We ran r2SCAN+rVV10 shifted to the HSE06 gap on SnThTe3 in No. 11 and found that its RI (long-wavelength limit) is 3.81, its ε_inf is 14.5, its index of refraction at 589 nm is 4.92, its optical anisotropy Δn in the long-wavelength limit is 0.323, its birefringence at a wavelength of 589 nm is 0.334 and its direct optical absorption onset E_onset at 1 μm⁻¹ is 1.26 eV. When SnGa4S7 in No. 7 is calculated with r2SCAN shifted to the HSE06 gap, the RI (long-wavelength limit) is 2.39, the ε_inf is 5.71, the index of refraction at 589 nm is 2.52, the optical anisotropy Δn in the long-wavelength limit is 0.059, the birefringence at a wavelength of 589 nm is 0.083 and the Abbe number (νd) is 15. We ran r2SCAN shifted to the HSE06 gap+SOC on Mg2TlCs3Br8 in No. 164 and found that its RI (long-wavelength limit) is 1.73, its ε_inf is 3.01, its index of refraction at 589 nm is 1.77, its optical anisotropy Δn in the long-wavelength limit is 0.051, its birefringence at a wavelength of 589 nm is 0.056 and its Abbe number (νd) is 26. When FeMnTlCl5 in No. 2 is calculated with r2SCAN+U+rVV10 shifted to the HSE06 gap, the RI (long-wavelength limit) is 1.90, the ε_inf is 3.60, the index of refraction at 589 nm is 1.94, the optical anisotropy Δn in the long-wavelength limit is 0.013, the birefringence at a wavelength of 589 nm is 0.015 and the Abbe number (νd) is 28. We ran r2SCAN shifted to the HSE06 gap on ZrBa2O4 in No. 55 and found that its RI (long-wavelength limit) is 1.99, its ε_inf is 3.95, its index of refraction at 589 nm is 2.03, its optical anisotropy Δn in the long-wavelength limit is 0.045, its birefringence at a wavelength of 589 nm is 0.050 and its Abbe number (νd) is 36. When KCsGeSe2S in No. 12 is calculated with r2SCAN+rVV10 shifted to the HSE06 gap, the RI (long-wavelength limit) is 2.08, the ε_inf is 4.32, the index of refraction at 589 nm is 2.18, the optical anisotropy Δn in the long-wavelength limit is 0.124, the birefringence at a wavelength of 589 nm is 0.139 and the direct optical absorption onset E_onset at 1 μm⁻¹ is 2.94 eV. We ran r2SCAN shifted to the HSE06 gap on UMn2Na3S6 in No. 12 and found that its RI (long-wavelength limit) is 2.43, its ε_inf is 5.93, its index of refraction at 589 nm is 2.81, its optical anisotropy Δn in the long-wavelength limit is 0.273, its birefringence at a wavelength of 589 nm is 0.561 and its direct optical absorption onset E_onset at 1 μm⁻¹ is 2.28 eV. When ordered AlAs0.5P0.5 in No. 122 is calculated with r2SCAN shifted to the HSE06 gap, the RI (long-wavelength limit) is 2.76, the ε_inf is 7.64, the index of refraction at 589 nm is 2.97, the optical anisotropy Δn in the long-wavelength limit is 0.002, the birefringence at a wavelength of 589 nm is 0.002 and the direct optical absorption onset E_onset at 1 μm⁻¹ is 3.58 eV. We ran r2SCAN shifted to the HSE06 gap+SOC on NbTl3Se3S in No. 160 and found that its RI (long-wavelength limit) is 2.84, its ε_inf is 8.08, its index of refraction at 589 nm is 3.25, its optical anisotropy Δn in the long-wavelength limit is 0.016, its birefringence at a wavelength of 589 nm is 0.008 and its direct optical absorption onset E_onset at 1 μm⁻¹ is 2.45 eV. We ran r2SCAN+rVV10 shifted to the HSE06 gap on C8H10N4O2 in No. 14 and found that its RI (long-wavelength limit) is 1.87, its ε_inf is 3.51, its index of refraction at 589 nm is 1.96, its optical anisotropy Δn in the long-wavelength limit is 0.413, its birefringence at a wavelength of 589 nm is 0.513 and its Abbe number (νd) is 12. We ran r2SCAN shifted to the HSE06 gap on RbKOsF6 in P312 and found that its RI (long-wavelength limit) is 1.44, its ε_inf is 2.07, its index of refraction at 589 nm is 1.45, its optical anisotropy Δn in the long-wavelength limit is 0.015, its birefringence at a wavelength of 589 nm is 0.016 and its direct optical absorption onset E_onset at 1 μm⁻¹ is 6.75 eV. When TbSeO3Cl in No. 62 is calculated with r2SCAN shifted to the HSE06 gap, the RI (long-wavelength limit) is 1.79, the ε_inf is 3.19, the index of refraction at 589 nm is 1.81, the optical anisotropy Δn in the long-wavelength limit is 0.094, the birefringence at a wavelength of 589 nm is 0.102 and the Abbe number (νd) is 41.